Simulation summary

Compound & Symmetry & Theory & Formation energy [eV atom⁻¹] & lab value \\
\hline
AsPdPt & P-62m & PBE & -0.25 & - \\
PtWN2 & P-6m2 & r2SCAN & -0.26 & - \\
rock-salt potassium bromide & - & vdW-DF-cx & -1.80 & formation enthalpy -94.12 kcal/mol (NaCl type, 298 K) \\
B$_{3}$Na$_{3}$O$_{9}$Sm$_{2}$ & Ama2 & r2SCAN & -2.88 & - \\
SrF2 & Pnma & HSE06 & -4.03 & SrF2 (Fm-3m): formation enthalpy -1216 kJ/mol, or -4.201 eV/atom (298 K) \\
ScTe$_{6}$Tm$_{3}$ & C2/m & r2SCAN & -1.58 & - \\
As$_{7}$NbO$_{13}$ & R3m & r2SCAN+D4 & -1.51 & - \\
GaPd$_{2}$Sr & R-3m & r2SCAN & -0.73 & - \\
Cu$_{7}$Hg$_{5}$Rb$_{10}$Te$_{20}$ & P-4m2 & r2SCAN & -0.53 & - \\
Po$_{2}$Sb$_{2}$Se & R-3m & rev-vdW-DF2 & -0.12 & - \\
Cs$_{6}$PtTe$_{2}$ & P-62m & r2SCAN+rVV10 & -0.86 & - \\
AuClI$_{2}$ & C2/m & r2SCAN+rVV10 & -0.12 & - \\
BeF$_{6}$FeK$_{2}$ & I4/mmm & r2SCAN+U & -2.98 & - \\
MgSO4·H2O & C2/c & r2SCAN+rVV10 & -1.84 & formation enthalpy -1602.1 kJ/mol for MgSO4(H2O) (kieserite, 298 K) \\
PtSnSr & Pnma & r2SCAN & -0.94 & - \\
EuF$_{6}$KSn & P-6 & r2SCAN+rVV10 & -3.28 & - \\